DFT results

[HSE06 hybrid DFT] β-Ga2O3 in C2/m, Ir on Ga's site, charge +1, spin 1/2, on the Ga site with 6 O at a mean 2.00 Å, about Cs symmetry, nucleus: Ir with 6 O at 1.95 to 2.04 Å, part of the defect and with the most spin (remark: transition-metal guests' couplings missed their lab check; much of the isotropic part may be the PAW potential's error; the PAW potential made test molecules' isotropic parts too large; the orbital term is left out, and may be large; the isotropic part lacks core polarization; in a test radical the isotropic part was over 25% off the all-electron value): smallest-magnitude principal value of the ¹⁹³Ir hyperfine tensor = -41.0 MHz, principal value of A(¹⁹³Ir) of intermediate magnitude = -51.5 MHz, principal ¹⁹³Ir hyperfine coupling constant (largest in magnitude) = -111 MHz